[r2SCAN] monoclinic SnGe(PO4)2 [C2/m, no. 12]: average Bader charge of Sn = 1.62 e, average Bader charge of Ge = 2.69 e, average Bader charge of P = 3.89 e, average Bader charge of O = -1.51 e
[r2SCAN+rVV10] orthorhombic Pb2As3O6Cl [Pnma, no. 62]: average Bader charge of Pb = 1.43 e, average Bader charge of As = 1.77 e, average Bader charge of O = -1.23 e, average Bader charge of Cl = -0.75 e